Simulation summary

With HISS + transition-state theory with a kT/h prefactor, we obtain for a Si dangling bond (backed by two Si and one O) near the interface of SiO2 on Si(001) (1.2 Å into the Si from interface 1, total charge 0, reaction: Si-H + HCl → Si-Cl + H2) (remark: one path at one site in one model; the reactants have a lower arrangement; not checked against measurements) a base-10 logarithm of the zero-point-corrected forward rate in s⁻¹ at 125 °C of 0.1 and a base-10 logarithm of the zero-point-corrected forward rate in s⁻¹ at 400 °C of 5.6.